Calculated properties

- BaThAt6 (R-3), temperature: 200: Boltzmann equation in r2SCAN r2SCAN BTE lattice thermal conductivity at 200 K, averaged over x, y and z 0.22 W/m·K, minimum over directions of the lattice thermal conductivity κ_l at 200 K from r2SCAN Boltzmann transport 0.22 W/m·K, κ_L anisotropy (max/min) at 200 K from the r²SCAN phonon BTE 1.02, mean ratio of phonon line width to phonon frequency at 200 K (DFT-BTE, r2SCAN) 7.0 %, fractional contribution of intermode tunnelling to κ_ph at T = 200 K from the phonon Boltzmann equation in r2SCAN 32 %
- CsTlSn2Te6 (P1), temperature: 200: Boltzmann equation in r2SCAN r2SCAN BTE lattice thermal conductivity at 200 K, averaged over x, y and z 0.34 W/m·K, minimum over directions of the lattice thermal conductivity κ_l at 200 K from r2SCAN Boltzmann transport 0.32 W/m·K, κ_L anisotropy (max/min) at 200 K from the r²SCAN phonon BTE 1.08, mean ratio of phonon line width to phonon frequency at 200 K (DFT-BTE, r2SCAN) 2.5 %, fractional contribution of intermode tunnelling to κ_ph at T = 200 K from the phonon Boltzmann equation in r2SCAN 16 %
- FrPbI3 (Cmcm), temperature: 200: Boltzmann equation in r2SCAN+rVV10 r2SCAN BTE lattice thermal conductivity at 200 K, averaged over x, y and z 0.68 W/m·K, minimum over directions of the lattice thermal conductivity κ_l at 200 K from r2SCAN Boltzmann transport 0.42 W/m·K, κ_L anisotropy (max/min) at 200 K from the r²SCAN phonon BTE 2.27, mean ratio of phonon line width to phonon frequency at 200 K (DFT-BTE, r2SCAN) 3.8 %, fractional contribution of intermode tunnelling to κ_ph at T = 200 K from the phonon Boltzmann equation in r2SCAN 13 %